First-principles data

With rev-vdW-DF2, we obtain for loss of one H atom from adsorbed CH3C(CH)NCH to the surface, forming CH2C(CH)NCH* and H*, on Si-terminated CoSi2(111) (remark: not checked against measurements) a Δ_rE for separately adsorbed species of 0.45 eV.
Calculations on the reaction SiH3Cl* → SiH3* + Cl* on Mo(110) with rev-vdW-DF2 (remark: not checked against measurements) yield a Δ_rE for separately adsorbed species of -0.99 eV.
Calculations on the reaction TaNCl2* → TaNCl* + Cl* on N-terminated ε-TaN(10-11) with rev-vdW-DF2 (remark: this method puts whole depositions too far uphill) yield a Δ_rE for separately adsorbed species of -0.12 eV.
With r2SCAN+rVV10//rev-vdW-DF2, we obtain for the reaction Ir(EtCp)(cod)* → Ir(cyclo[CH2CH2CHCHCH2CHCHCH])(EtCp)* + H* on Al/Ir-terminated IrAl(110) (cod: 1,5-cyclooctadiene) (remark: this method puts whole depositions too far uphill) a Δ_rE for separately adsorbed species of -1.84 eV.
With RPBE//rev-vdW-DF2, we obtain for the reaction CH2OH* → CH2* + OH* on Si/Ti-terminated C54-TiSi2(131) (axes a < b < c) (remark: not checked against measurements) a Δ_rE for separately adsorbed species of -1.52 eV.
With optB88-vdW//rev-vdW-DF2, we obtain for CH2N* -> HCN* + H* on IrSi(011) with Si termination, in the b < a < c setting (remark: not checked against measurements) a Δ_rE for separately adsorbed species of 0.24 eV.
Calculations on the reaction chain-C6* → 2 CCC* on Ni-terminated δ-Ni2Si(100) (axes b < a < c) (chain-C6: a chain of bare carbon atoms) with r2SCAN+rVV10//rev-vdW-DF2 (remark: not checked against measurements) yield a Δ_rE for separately adsorbed species of 1.18 eV.
With rev-vdW-DF2, we obtain for the dissociation of adsorbed CCHCHCHCHCC into adsorbed CCHCHCCHCC and H on Ru(10-15) (remark: not checked against measurements) a Δ_rE for separately adsorbed species of -0.38 eV.
With RPBE//rev-vdW-DF2, we obtain for the surface reaction CH3CH(CH2)NCH_ads → CH3CH(CH)NCH_ads + H_ads on CoAl(110), Al/Co termination (remark: not checked against measurements) a Δ_rE for separately adsorbed species of 0.16 eV.
With r2SCAN+rVV10, we obtain for the reaction S (adatom) + Si (top layer) → S (top layer) + Si (adatom) (an adatom's exchange into the top layer) on clean Si(001)-2×1, strained by −3.0% in its plane (2.22 nm² cell) (remark: not checked against measurements) a Δ_rE of 0.76 eV and a ΔE_r to the product at the lowest-energy site found of 0.44 eV.
With rev-vdW-DF2//r2SCAN+rVV10, we obtain for the reaction [C2F3O2]* + HfCp(NMe2)3 → NMe2* + [C2F3O2]Hf(C5H5)(NMe2)2* (HfCp(NMe2)3 = (cyclopentadienyl)tris(dimethylamido)hafnium) at a full inhibitor layer of CF3COOH (bound by CF3COOH + OH* → C2O2F3* + H2O; 4.2 per nm²) on amorphous HfO2 film surface with an areal OH density of 6.7/nm² (1.19 nm² supercell) (remark: not checked against measurements; one patch of a glass that a learned potential made) a ΔE_rxn (separated reactants → adsorbed products) of -0.06 eV.
Calculations on the surface reaction Ti(NH3)Cl_ads → Ti(NH3)_ads + Cl_ads on TiN(100), N/Ti termination with RPBE//rev-vdW-DF2 (remark: this method puts whole depositions too far uphill) yield a Δ_rE for separately adsorbed species of 1.09 eV.